First-principles data

Task: estimate the r2SCAN+rVV10 result for the band of the antisymmetric C-H stretch of CH3 bonded to O (4 modes per cell) at the reacting site after the step O-Hf(OMe)3* + H2S → O-Hf(OMe)2(SH)* + MeOH (earlier: Hf(OMe)4 monomer binds at O-H and loses OMe as MeOH) on α-cristobalite SiO2(101) with a single-silanol density of 4.9 nm⁻² (1.6 nm² surface cell) (remark: such values missed their lab check in r2SCAN+rVV10; the product may have lower forms).
Answer: intensity-weighted average harmonic wavenumber 3066 cm^-1, anharmonic frequency (Morse estimate) 2933 cm^-1 and harmonic frequency with H replaced by D 2274 cm^-1